First-principles data

Calculations on V_O–N complex near the a-HfO2/a-In3GaZn2O8 interface (0.5 angstroms inside the In3GaZn2O8 (amorphous) from interface 1) with r2SCAN (remark: one site in one model; a lower structure may be missing; the passivant doesn't stay bonded at the defect; includes a wider rearrangement of the stack; not checked against measurements) yield an energy change on passivation, atoms exchanged with N2 molecules, Fermi level at midgap of amorphous In3GaZn2O8 (negative if exothermic) of 1.34 eV and a passivation energy relative to NH3 less 3/2 H2, EF at midgap of amorphous In3GaZn2O8 (negative if exothermic) of 2.33 eV.
Calculations on a regular Si–Si bond with an extra N near the interface of SiO2 on Si0.5Ge0.5(001) strained to the silicon lattice (z = 1.6 Å into Si0.5Ge0.5, with z = 0 at interface 1) with HISS (remark: one site in one model; the defect moves or rebonds away from this site; not checked against measurements) yield a ΔE(passivation) with N2 molecules as the source or sink of atoms, for εF at midgap in Si0.5Ge0.5 (negative values exothermic) of -1.66 eV and a passivation reaction energy (negative if exothermic) from NH3, releasing 3/2 H2, Fermi level at mid-gap of Si0.5Ge0.5 of -0.44 eV.
Calculations on V_O–N complex near the a-HfO2/a-In2O3 interface (2.4 angstroms inside the In2O3 (amorphous) from interface 1) with r2SCAN (remark: one site in one model; a lower structure may be missing; includes a wider rearrangement of the stack; not checked against measurements) yield an energy change on passivation, atoms exchanged with N2 molecules, Fermi level at midgap of amorphous In2O3 (negative if exothermic) of 1.60 eV and a passivation energy relative to NH3 less 3/2 H2, EF at midgap of amorphous In2O3 (negative if exothermic) of 2.59 eV.